Computed values

HSE06 on r2SCAN+rVV10 geometries gives antipolar orthorhombic (Pbca) ZrO2 with Mg on 9.38% of the cation sites and compensating vacancies on 4.69% of the O sites (stress-free, one quasi-random Zr29Mg3O61 cell) (remark: not checked against measurements) a calculated bandgap (counting any defect levels) of 5.3 eV.
r2SCAN + Landauer transport gives the Σ3 (77-8)/(-1-14)[1-10] asymmetric tilt grain boundary in bcc W (remark: this method missed its lab check; may not be converged) a resistance–area product (RA) of 1.16 fΩ m², a mean electron reflection probability for incidence from the (77-8) grain of 49.1 %, a mean electron reflection probability for incidence from the (-1-14) grain of 50.7 % and an areal Landauer conductance of 0.4287 ×10¹⁵ S/m².
HSE06 + Boltzmann transport with a constant relaxation time gives HfB12 in Fm-3m (r2SCAN structure) (remark: the same calculation in r2SCAN missed its lab check on Hall coefficients for a constant mean free path) an ordinary Hall coefficient R0 in the weak-field limit at 295 K (negative for electron-like carriers) of -2.42 ×10⁻¹⁰ m³/C.
DFT-r2SCAN gives Si3Ge (P-4m2) with Te on 6.25% of the Ge sites (7.5×10²⁰ cm⁻³) (ordered alloy, periodic array of neutral dopants, at the undoped r2SCAN lattice, no spin-orbit coupling) (remark: not checked against measurements) an energy of the conduction valley at 0.33 of the way from Γ to Z relative to the band edge (undoped host) of 0.189 eV and a change on doping in the energy of the conduction valley at 0.33 of the way from Γ to Z relative to the band edge of 0.128 eV.
r2SCAN+rVV10 with its own Born charges and ε∞ gives a (001) superlattice of rock-salt MgO and BeO (5 and 1 cation planes in turn, stress-free, space group P21, pseudocubic axes a ≤ b, single domain at 0 K and fixed strain) (remark: not checked against measurements; functionals give different space groups; r2SCAN+rVV10 misses the rise in permittivity seen in real (Be,Mg)O films) an a-axis static dielectric constant of 8.95, a static dielectric tensor component εbb of 9.17 and a static permittivity εc of 11.3.
DFT-r2SCAN gives the Ar interstitial in low quartz (SiO2) a nearest-neighbor Ar-O distance (charge state 0) of 2.57 Å.
r2SCAN+rVV10 predicts that Si0.5Ge0.5(100)-2×1 with one H per dimer atom, post-adsorption of 4.9 HF/nm² (1.23 nm² cell) (remark: a rebuilt layer, which a real surface needn't reach; from a provisional projection; one random arrangement of the alloy) has an average F–Si ICOHP of added F bonded to 1 Si of -8.71 eV and a mean F-Si bond order (ICOBI) for added F bonded to 1 Si of 0.68.
DFT (LDA) gives non-centrosymmetric orthorhombic HfO2 (Pca2_1) with a cation-site Al fraction of 12.5%, a compensating O-site vacancy fraction of 3.12% and the dopants filling neighbouring cation sheets one at a time perpendicular to the a direction (stress-free, Hf28Al4O62 cell, uniform polarization reversal with oxygen crossing the cation planes, through Pbcm) (remark: not checked against measurements) a polarization switching barrier of 176.5 meV per formula unit, an end-point energy difference of the switching path (final minus initial) at fixed dopant arrangement of 40.7 meV per formula unit and a half the switched polarization along c of 81.5 μC/cm2.
r2SCAN+rVV10//rev-vdW-DF2 predicts that CH3OH(ad) on a Ru(0001) slab preloaded with 1.3 C5H4Et groups per nm² (1.59 nm² cell) (remark: the same calculation in rev-vdW-DF2 missed its lab check on clean surfaces; the clean surface's cell may differ in width) has an E_ads − E_ads(clean surface), positive if weaker of 0.12 eV.
PBE0-D3(BJ)//ωB97X-D3(BJ) gives gaseous ZrEt⁻ (triplet, anion of: ethylzirconium) (remark: the singlet is spin-contaminated, so the true gap is probably about twice this) a singlet–triplet electronic energy gap (ES − ET) of 0.24 eV.
rev-vdW-DF2 predicts that CH2CCCH2CHC(a) → CH2CCCHCHC(a) + H(a) on the Ir(211) facet (remark: not checked against measurements) has an energy change of the surface reaction, each species adsorbed on its own of -0.32 eV.
DFT-HSE06 predicts that tetragonal P42/nmc HfO2 with N occupying 6.25% of anion sites and compensating V_O on 3.12% of O sites (stress-free, Hf32O58N4 cell) (remark: the same calculation in r2SCAN+rVV10 missed its lab check; the tetragonal cell is distorted, and is tetragonal only on average) has a mean static relative permittivity at constant strain of 29.2, a smallest eigenvalue of the static εr tensor at zero strain change of 20.3, an intermediate principal value of the clamped static dielectric tensor of 33.0 and a largest principal low-frequency dielectric constant, clamped (fixed strain) of 34.4.
ωB97M-V/SMD//B3LYP-D4 predicts that the aqueous cleavage of the Si-Ge bond of Si(OSiH3)2(GeH3)-GeH3 (a cluster model of SiGe under its native oxide) by F⁻ (3 further explicit waters, etchant at 1 mol/L, associative path) (remark: this method missed its lab check; rough, as its top isn't a saddle; ωB97M-V's barriers for Ge and SiGe are far above those from measured etch rates) has a gas-phase electronic contribution to ΔG‡ at 25 °C of -32.6 kJ mol⁻¹, a continuum solvation correction ΔΔG_solv to the free-energy barrier at 25 °C of 1.7 kJ mol⁻¹, a zero-point energy contribution to the Gibbs free energy of activation at 25 °C of 12.8 kJ mol⁻¹, a thermal enthalpy contribution to the Gibbs free energy of activation at 25 °C of -1.5 kJ mol⁻¹ and an entropy correction (-TΔS) to the Gibbs activation energy at 25 °C of 62.3 kJ mol⁻¹.
PBE0-D3(BJ) gives the gas-phase reaction Zr(NMe2)(OMe)3 → Zr(OMe)3 + NMe2 a Zr-L bond length in the reactant (L = leaving ligand, bound through N) of 2.045 Å, a Wiberg-Mayer bond order to the leaving group (total) of 0.93, a relaxed stretching force constant of the bond being broken of 289 N/m, a q_Bader(leaving ligand) in the reactant of -0.59 e and a vertical electronic dissociation energy (unrelaxed fragments) of 375 kJ mol⁻¹.
HSE06 on r2SCAN geometries gives a Zn atom (bonded to 3 O; to 4 O without the defect; 2.67 Å from the defect) at an O vacancy holding one H (charge +1; as H on metal; the missing O was bonded to 2 Ga and 2 Zn; nearest metals Ga at 1.8 Å, Zn at 2.0 Å, Ga at 2.5 Å, Zn at 2.7 Å and Zn at 2.9 Å) in amorphous Ga-Zn-O with Ga:Zn = 1:1 (remark: such values missed their lab check; a learned potential made the glass) a nuclear quadrupole coupling constant C_Q of ⁶⁷Zn of 50.8 MHz.
r2SCAN+rVV10//rev-vdW-DF2 gives the reaction Mo((CH3)3CN)2Cl2* + O* → Mo(CH3C(CH2)(CH3)N)((CH3)3CN)Cl2* + OH* on Mo(110) (remark: this method puts whole depositions too far uphill) an energy change of the surface reaction, each species adsorbed on its own of 0.27 eV.
r2SCAN+rVV10 gives HfCp(NMe2)3 adsorbed on β-Si3N4(0001) with 6.0 NH2 and 6.0 NH per nm² (coverage 0.67 per nm², intact) a shortest H···N hydrogen-bond distance (surface N-H donor) of 2.31 Å, a largest change in d(Hf–C) from the free to the adsorbed molecule of -0.018 Å and a largest change in d(Hf–N) from the free to the adsorbed molecule of 0.016 Å.
PBE0-D3(BJ)//ωB97X-D3(BJ) predicts that the PO⁺ + Cl + 2e⁻ channel in electron ionization of gaseous POCl (remark: not checked against measurements) has a thermodynamic threshold energy at 0 K of 12.40 eV.
ωB97M-V//ωB97X-D3(BJ) predicts that the formation of Ta(SiH2CH3)(CH3)2Cl2 from Ta(CH3)3Cl2 and SiH2 via gas-phase insertion has a quantum tunnelling correction factor at 100 °C from the Eckart model for the highest transition state of 1, a quantum tunnelling correction factor at 200 °C from the Eckart model for the highest transition state of 1, a quantum tunnelling correction factor at 300 °C from the Eckart model for the highest transition state of 1 and a quantum tunnelling correction factor at 400 °C from the Eckart model for the highest transition state of 1.
PBEsol on rescaled r2SCAN geometries gives a freestanding NW (wire axis ∥ [001], D = 0.61 nm) of tetragonal TiAl3 in #139 (D022 structure, 16 atoms per repeat, as Al12Ti4) (remark: partly reconstructed from the ideal cut) a maximum atomic magnetic moment of 0.65 μB, a min. on-site moment μ_min (negative if antiparallel to μ_max) of -0.01 μB and a sum of local magnetic moments per 16-atom cell of 1.75 μB.
PBE0-D3(BJ) gives the gas-phase reaction WO2I2 → WOI2 + O (remark: not checked against measurements) a ΔH_rxn at 298 K of 653.3 kJ mol⁻¹ and an entropy of reaction at 298 K and 1 bar of 158 J/(mol K).
r2SCAN+rVV10 predicts that a single Cu adatom on TiN(111), with a full layer of F in the places of the next N (unreacted with the surface) (remark: this method missed its lab check; an idealized termination) has an Eb = E_slab + E_atom − E_slab+atom of 0.21 eV.
RPBE on r2SCAN geometries predicts that a substitutional Ti dopant in cubic Nb in #229 (remark: not checked against measurements) has a dissolution energy of Ti, referenced to bulk Ti of 0.09 eV.
PBEsol on r2SCAN+rVV10 geometries gives rutile TiO2 ((001) film strained 25% of the way to the lattice of MoO2, space group I212121, the ideal rutile cell's axes a ≤ b) (remark: this method missed its lab check; its symmetry isn't settled) an optical relative permittivity parallel to a of 7.04, a high-frequency dielectric constant along b of 7.04 and an ε∞ (E ∥ c) of 8.75.